DFT results

formula; symmetry; system; functional; formation energy [eV]
Ba₃Ti₃O₆(BO₃)₂; P6̄2m; neutral vacant O site, under oxygen-rich conditions; DFT (r2SCAN); 4.37